DFT results

At the LAK on r²SCAN geometries level, an O atom (bonded to 1 In, 1 Ga and 1 Zn; 2.86 Å from the defect) at an O vacancy holding two H (charge +2; as one H on metal and a hydroxyl; the missing O was bonded to 2 In, 1 Ga and 1 Zn; nearest metals Ga at 1.8 Å, In at 2.2 Å, Zn at 2.5 Å, In at 2.5 Å and In at 3.6 Å) in amorphous In-Ga-Zn-O (In:Ga:Zn = 2:3:1) (remark: such values missed their lab check; a learned potential made the glass) shows a quadrupole coupling C_Q of ¹⁷O of 4.79 MHz. At the r2SCAN level, an O atom (bonded to 1 In, 1 Ga and 2 Zn; 2.81 Å from the defect) at an O vacancy holding one H (charge -1; as H on metal; the missing O was bonded to 1 In and 3 Zn; nearest metals In at 1.4 Å, Zn at 2.2 Å, Zn at 2.4 Å, Zn at 3.0 Å and In at 3.2 Å) in InGaZnO4 in the amorphous phase (remark: such values missed their lab check; a learned potential made the glass; metals trap two of the electrons, and in HSE06 such forms are almost never as stable as charge +1; includes a lasting rearrangement of the glass) shows a quadrupole coupling C_Q of ¹⁷O of -3.19 MHz and a field-gradient asymmetry η of 0.42. According to HSE06 on r²SCAN geometries, an O atom (bonded to 1 In, 1 Ga and 2 Zn at 1.98 to 2.17 Å) in amorphous In-Ga-Zn-O (In:Ga:Zn = 1:1:2) (melt-quench model no. 2, without defects) (remark: such values missed their lab check; a learned potential made the glass) has a quadrupole coupling C_Q of ¹⁷O of 2.70 MHz. At the LAK on r²SCAN geometries level, an O atom (bonded to 4 Ga; to 3 Ga without the defect; 2.88 Å from the defect) at an O vacancy (charge +2; the missing O was bonded to 3 Ga; nearest metals Ga at 2.3 Å, Ga at 2.4 Å, Ga at 2.7 Å, Ga at 3.0 Å and Ga at 3.3 Å) in Ga2O3 in the amorphous phase (remark: such values missed their lab check; a learned potential made the glass; the sign means little, as η is near 1) shows a quadrupole coupling C_Q of ¹⁷O of 2.16 MHz.